Q: What does HSE06+D3(BJ)//r2SCAN+rVV10 give for a single Al adatom on a free monolayer of MoS2, with one top S in 16 missing (unreacted with the surface) (remark: the same calculation in r2SCAN+rVV10 missed its lab check)?
A: The energy gain on adsorption of an isolated atom, E(slab) + E(free atom) − E(adatom/slab) is 3.43 eV.

Task: estimate the HSE06 hybrid DFT result for a near-interface O vacancy in SiO2/4H-SiC(11-20) (4.9 Å into the amorphous SiO2 from interface 1, at a site bonded to 2 Si, Fermi level at the VBM of 4H-SiC, against O2 molecules) (remark: one site in one model; not converged with the cell's size; not checked against measurements).
Answer: ΔHf (q = +2) 2.56 eV

Q: What does LAK on r2SCAN geometries give for a Ga atom (bonded to 5 O at 1.87 to 2.06 Å) in a-InGaZnO (In:Ga:Zn = 1:3:6) (pristine, quenched model 4) (remark: such values missed their lab check; a learned potential made the glass)?
A: The C_Q (e²qQ/h) of ⁷¹Ga is 15.5 MHz.

Q: What does r2SCAN+rVV10 give for the etch step (*N)2(*NH)Si(OCH3) + H2O(g) → (*N)2Si(OCH3)(OH)···*NH2 (H2O adding across the Si-N back bond (to *NH)) on (0001)-oriented β-Si3N4 covered by NH2 and NH species at respective areal densities of 6.0 and 6.0 per nm² (A_cell = 1.50 nm²)?
A: The shift in the cell's outward dipole moment in the adsorbed-product state, referenced to the surface before the step is -0.08 e Å.

Task: estimate the a collision-limit estimate on ωB97M-V//PBE0-D3(BJ) result for the gas-phase reaction MgCpEt → MgCp + Et (remark: not checked against measurements).
Answer: log10 k∞ (s⁻¹), upper bound, 200 °C -9.3, log10 k∞ (s⁻¹), upper bound, 300 °C -4.5 and log10 k∞ (s⁻¹), upper bound, 400 °C -1.1

Task: estimate the ωB97X-D3(BJ) result for gaseous Y(tBu)Cl2 (name: (tert-butyl)dichloroyttrium).
Answer: vibrational zero-point energy 3.307 eV

Task: estimate the PBE0-D3(BJ)//ωB97X-D3(BJ) result for the reaction CClBr2(g) → CBr2(g) + Cl(g) (remark: not checked against measurements).
Answer: bond cleavage energy at 0 K 3.17 eV

Q: What does DFT (PBEsol) give for the band of the Si-O stretch of OH bonded to Si (mixed with the motion of the slab's own bonds; 4 modes per cell) at the reacting site before the step O-H* + Hf(NEtMe)4 → O-Hf(NEtMe)3* + HNEtMe on SiO2 (amorphous, surface OH: 4.1 nm⁻²) (1.5 nm² per periodic cell) (remark: such values missed their lab check in r2SCAN+rVV10; one small patch, and a learned potential made the glass)?
A: The intensity-weighted band center in the harmonic approximation is 944 cm⁻¹.

Q: What does transition-state theory on PBE0-D3(BJ) give for the gas-phase reaction InMe2(NiPr2) → InMe2(NHiPr) + propene (remark: not checked against measurements)?
A: The log10 of the high-pressure-limit unimolecular rate constant k∞ in s⁻¹ at 200 °C is -15.7, the log10 of the high-pressure-limit unimolecular rate constant k∞ in s⁻¹ at 300 °C is -10.6 and the log10 of the high-pressure-limit unimolecular rate constant k∞ in s⁻¹ at 400 °C is -7.0.

Q: What does r2SCAN meta-GGA give for S substituting for Sc at the coincidence interface of Al3Sc(111) with Ti(0001) (one solute atom per 0.87 nm², matched at 1:4 surface cells, rotated by 0°, Ti strained by -1.6% and -1.6%) (remark: not checked against measurements; an idealized interface, with no sites tried inside the Ti)?
A: The E_seg at the most stable segregation site, relative to a substitutional site in bulk Al3Sc (negative if bound) is -2.55 eV.

Q: What does PBEsol on r2SCAN+rVV10 geometries give for a free-standing (100) film of 6 cation layers cut from antipolar orthorhombic (Pbca) HfO2 (indexed on a 10.0 × 5.2 × 5.0 Å cell, with 2 × (O replaced by NH) on each face per 26 Å² cell) (remark: not checked against measurements)?
A: The surface energy per unit area (mean of both faces, relative to the crystal and free NH3 and H2O at 0 K) is 2.88 J/m2, the relative energy (references: monoclinic P21/c bulk, free NH3 and free H2O, 0 K) is 830.3 meV per cation, the E(parent bulk) − E(monoclinic P21/c bulk) is 42.3 meV per cation and the reaction energy ΔE per replacement of O with NH on the pristine film, consuming NH3 and releasing H2O (negative if favourable) is 0.765 eV.

Task: estimate the r2SCAN meta-GGA result for an O atom (bonded to 1 In and 2 Ga at 1.81 to 2.24 Å) in amorphous In-Ga mixed oxide with a molar In-to-Ga ratio of 1:1 (pristine, quenched model 2) (remark: such values missed their lab check; a learned potential made the glass).
Answer: C_Q (e²qQ/h) of ¹⁷O 4.96 MHz and EFG asymmetry parameter η 0.88

Task: estimate the r2SCAN meta-GGA result for a Zn atom (bonded to 5 O at 1.89 to 2.36 Å) in a-InGaZnO (In:Ga:Zn = 1:1:4) (pristine, quenched model 1) (remark: such values missed their lab check; a learned potential made the glass; the sign means little, as η is near 1).
Answer: C_Q(⁶⁷Zn) -30.4 MHz and EFG asymmetry parameter η 0.97

Task: estimate the r2SCAN+rVV10 result for the reaction P-O + H2 → P-H + H-O of one molecule with one P-O bond in phosphosilicate glass (P/Si molar ratio 0.125, simulated as Si32P4O74) (at one 1.58 Å bond picked for a low transition state, with the attacked P bonded to 4 O, and the leaving O to 1 P and 1 Si at an angle of 143° to the bond, before the molecule comes) (remark: the glass is a bond-switching model).
Answer: net charge on the attacked P by Bader partitioning 3.77 e and atoms-in-molecules (AIM) net charge of the leaving oxygen -1.61 e

Task: estimate the HSE06-D3//r2SCAN+rVV10 result for bis(1-dimethylamino-2-propoxo)nickel adsorbed on hydroxylated α-Al2O3(0001), with 15.3 bridging OH per nm² (coverage 0.73 per nm², intact) (remark: not checked against measurements).
Answer: binding energy to the surface (negative if bound) -1.46 eV

Task: estimate the r2SCAN-D4//ωB97X-D3(BJ) result for gaseous OsO2 (name: osmium dioxide).
Answer: vertical IE 10.20 eV

Q: What does r2SCAN+rVV10 give for HfI4 on clean Cu2O(111) (non-dissociative adsorption, θ = 0.81 nm⁻²) (remark: partly dissociated, with a bond stretched by over 18%; the surface is metastable, as it has a lower form; at best metastable, as a reacted form is lower in r2SCAN+rVV10; a bond of the surface opens)?
A: The d_min(I_ads-Cu_surf) is 2.43 Å, the d_min(Hf_ads-O_surf) is 1.94 Å and the largest Hf-I bond length change, adsorbed minus free molecule is 0.618 Å.

Task: estimate the ωB97X-D3(BJ) result for the reactant complex of the gas-phase insertion MoOF4 + SiF2 → MoO(SiF3)F3 (singlet).
Answer: relative entropy at 298 K and 1 bar (vs. separated reactants) -150.5 J/(mol K), Mo–F bond length (additional bond between the reactants) 2.35 Å, MBO(Mo–F) for the additional bond between reactants 1 and 2 0.23 and sum of Hirshfeld charges on the atoms of the first reactant 0.06 e

Task: estimate the B2GP-PLYP-D3(BJ)//ωB97X-D3(BJ) result for the gas-phase dissociative electron attachment e⁻ + Hf(NH2)3(NMe2) → Hf(NH2)2(NMe2)⁻ + NH2 (remark: not checked against measurements).
Answer: thermodynamic energy threshold E_thr at 0 K 4.28 eV

Task: estimate the ωB97M-V//ωB97X-D3(BJ) result for gaseous Rh(CO)(NO) (name: carbonyl(nitrosyl)rhodium) (remark: not checked against measurements; spin-contaminated).
Answer: vertical detachment energy (VDE) of the anion 1.66 eV

Q: What does ωB97X-D3(BJ) give for the homogeneous gas-phase protolytic reaction between Al(CH3)3 and H2O2 producing Al(CH3)2(OOH) and CH4?
A: The first reactant's reacting Al–C bond length is 1.96 Å, the MBO of the reacting Al–C bond in reactant 1 is 1.05, the net charge on the Al atom in reactant 1 by Hirshfeld partitioning is 0.59 e, the separation between the H and O atoms of the second reactant's reacting bond is 0.97 Å and the Mayer bond index for the H-O bond that reacts in the second reactant is 0.98.

Q: What does r2SCAN+rVV10 give for Al adatom on Al(1 ML)/Ru(0001), pseudomorphic (remark: the added element's arrangement is assumed)?
A: The shortest distance to an Al atom at the most stable adsorption site is 2.70 Å, the height above the topmost atom of the clean surface at the most stable adsorption site is 2.20 Å and the absolute Hirshfeld spin moment of the adatom at its most stable site is 0.00 μ_B.

Q: What does r2SCAN meta-GGA give for an In atom (bonded to 5 O at 2.06 to 2.45 Å) in amorphous In-Ga mixed oxide with a molar In-to-Ga ratio of 2:1 (pristine, quenched model 1) (remark: such values missed their lab check, which had only other elements; a learned potential made the glass)?
A: The ¹¹⁵In quadrupolar coupling constant C_Q is 264 MHz and the EFG asymmetry parameter η is 0.14.

Task: estimate the r2SCAN meta-GGA result for tetragonal-phase ZrO2 with space group P42/nmc (film constrained in plane to the (111) net of the polar phase, biaxially strained by -1%, in its own energetically favored orientation) (remark: not checked against measurements).
Answer: minimum pseudocubic lattice parameter 5.080 Å, intermediate-length cell edge in the pseudocubic setting 5.082 Å and max(apc, bpc, cpc) 5.228 Å